Crystal  Symmetry  Theory  Remark  Crystal density [g/cm^3]
tetragonal HfVSn  P4/nmm  r2SCAN  elastically unstable  9.89